First-principles data

Calculations on the reaction Ir(MeCp)(cod)* + O* → Ir(cyclo[CCH2CH2CHCHCH2CH2CH])(MeCp)* + OH* on Ir(111) precovered with 7.4 O per nm² (1.61 nm² cell, cod: 1,5-cyclooctadiene) with RPBE//rev-vdW-DF2 (remark: it binds differently on the clean surface; the clean surface's cell may differ in width) yield a coverage-induced shift of the transition-state energy from its clean-surface value, both relative to the gas phase of 0.28 eV.